First-principles data

Li2PtS2 [C2/m] | HSE06 with spin-orbit coupling | calculated bandgap energy: 1.78 eV
BeSiO3 [Ibca] | HSE | magnetic moment: 0.00 μ_B/atom
TiNiAl2 [Cmcm, No. 63] | r²SCAN | mean atomic volume: 14.3 Å^3/atom
K2MgCrF6 [P4_2/mmc, No. 131] | a test of r²SCAN+U's magnetic order (no splitting calculated) | average altermagnetic splitting ⟨ΔE⟩ from HSE06: 0.000 eV
C16 Zr2Ni [I4/mcm] | r²SCAN | incompressibility: 123 GPa [experiment: bulk modulus = 119 GPa (CuAl2 (C16) type, extrapolated to 0 K)]
MgMoO4 [P6_422, No. 181] | GGA-PBE | magnetic moment: 0.00 μ_B/atom
RbNi2F6 [Fd-3m, No. 227] | r²SCAN+U | maximum on-site magnetic moment: 1.44 μB | μ0M: 0.27 T | magnitude of the spin polarization at the Fermi level: 100 % | energy by which FM order is favored over the best competing order: 21.4 meV per magnetic atom
LiNi5O5F [P4/mmm] | r²SCAN+U | magnetic moment: 0.00 μ_B/atom